Computed values

| Formula | Space group | Case | Theory | Work function [eV] |
|---|---|---|---|---|
| lacunar spinel V₄AlS₈ | F-43m, no. 216 | (100) slab, outermost layer 4 S, subsurface 2 V | r²SCAN | 5.1 |
| Ba₃Ge₂N₂ | P2₁/m, no. 11 | (001) slab, outermost layer BaGe, subsurface N | r2SCAN+rVV10 | 2.4 |
| Ba3Cu2As4 | C2/m | (001) surface, ending in As over Ba | r2SCAN+rVV10 | 3.5 |
| Sn3Ge | P-4m2 | (101) surface, ending in half a plane of Sn over SnGe | r²SCAN | 4.3 |
| In₈MgLa₂ | P4/mmm, no. 123 | (100) slab, outermost layer 5 In, subsurface La₂MgIn₃ | r²SCAN | 4.2 |
| AgCsF₃ | I4/mcm, no. 140 | (101) slab, outermost layer half a plane of CsF, subsurface F | r²SCAN | 5.9 |
| Bi₄Sb₃Te | Pm, no. 6 | (10-1) slab, outermost layer Bi, subsurface BiSb₂ | r2SCAN+rVV10 | 4.2 |
| GaAuCa | Pnma, no. 62 | (001) slab, outermost layer Ca, subsurface Au | r²SCAN | 2.8 |
| ScNi2Ga | Fm-3m | (111) surface, ending in half a plane of Sc over Ni | r²SCAN | 2.9 |
| In₃Ag₂PdLa₃ | P-62m, no. 189 | (11-20) slab, outermost layer half a plane of In, subsurface PdAg₂ | r²SCAN | 4.1 |
| ordered NbW₀.₂₅Mo₀.₇₅ | P4/mmm, no. 123 | (001) slab, outermost layer Mo, subsurface Nb, Mo, Nb and Mo | r²SCAN | 3.8 |
| Ir₂LaGe₂ | P4/nmm, no. 129 | (001) slab, outermost layer La, subsurface Ir | r²SCAN | 1.9 |
| VTi₃C₂ | Imma, no. 74 | (110) slab, outermost layer C, subsurface Ti | r²SCAN | 4.5 |
| CdSnAsP | R3m | (10-11) surface, ending in As over Sn | r2SCAN+rVV10 | 5.5 |
| SnLa₃ | Pm-3m, no. 221 | (110) slab, outermost layer half a plane of LaSn, subsurface 2 La | r²SCAN | 3.1 |
| Fe₅Mn | Amm2, no. 38 | (100) slab, outermost layer MnFe₂, subsurface 3 Fe | r²SCAN | 4.7 |
| Ti10Si7 | P-31m | (0001) surface, ending in 2 Ti over 3 Ti | r²SCAN | 3.2 |
| Ba3Pd2Sb4 | C2/m | (001) surface, ending in Sb over Ba | r2SCAN+rVV10 | 3.8 |
| MnFe3B4 | Pmm2 | (001) surface, ending in Fe over B, B, Fe and Mn | r²SCAN | 4.5 |
| Sn₂Cu₂Gd | P4/nmm, no. 129 | (102) slab, outermost layer Cu, subsurface Gd | r²SCAN | 4.2 |
| Sn₃Te₄ | R-3m, no. 166 | (01-12) slab, outermost layer Sn, subsurface 2 Te | r2SCAN+rVV10 | 4.6 |
| Al₈Mn₄Ca | I4/mmm, no. 139 | (100) slab, outermost layer CaAl₄, subsurface Al | r²SCAN | 4.1 |
| BaCa2Mg9 | R-3m | (0001) surface, ending in 3 Mg over Ca | r²SCAN | 3.8 |
| Co₅B₁₆ | Pmma, no. 51 | (101) slab, outermost layer Co (out of CoB), subsurface 2 B (out of CoB₂), B, Co and B | r²SCAN | 5.2 |